palladium(II) fluoride in No. 136, using the NiF₂ cell parameters; GGA-PBE; density of electronic states g(E) within roughly 0.2 eV on either side of the Fermi level 0.669 states/eV per atom
Ti₄C₃N in No. 166, -3% isotropic strain within the (0001) plane; GGA-PBE; density of electronic states g(E) within roughly 0.2 eV on either side of the Fermi level 0.236 states/eV per atom; strain energy 34.72 meV/atom; direction-averaged in-plane stress σip (positive for tension) -19.09 GPa